Computed values

formula  case  theory  remark  result
amorphous InGaZnO$_{4}$ cooled from the melt at 270 K/ps  96 O atoms, melt-quench model no. 8, without defects  LAK on r2SCAN geometries  such values missed their lab check; a learned potential made the glass  average absolute nuclear quadrupole coupling constant C_Q of ¹⁷O across all sites 3.55 MHz; average magnitude of C_Q(¹⁷O) for the 53 O atoms bonded to 3 metals 4.30 MHz; average magnitude of C_Q(¹⁷O) for the 42 O atoms bonded to 4 metals 2.60 MHz
amorphous indium gallium zinc oxide with an atomic ratio of In:Ga:Zn = 4:2:3  in the absence of defects  LAK on r2SCAN geometries  such values missed their lab check; a learned potential made the glass  ensemble average of the mean ¹⁷O C_Q magnitude over 6 quenched structures 3.22 MHz; average magnitude of the ¹⁷O quadrupole coupling constant C_Q, lowest of 6 melt-quenched structures 3.11 MHz; ¹⁷O ⟨abs(C_Q)⟩ (max over 6 quenched cells) 3.38 MHz; scatter (1σ) of the mean size of the quadrupole coupling C_Q of ¹⁷O (over 6 quenched samples) 0.10 MHz; mean size of the quadrupole coupling C_Q of ⁶⁷Zn (mean over 6 quenched samples) 21.9 MHz; mean size of the quadrupole coupling C_Q of ⁶⁷Zn (lowest of 6 quenched samples) 19.9 MHz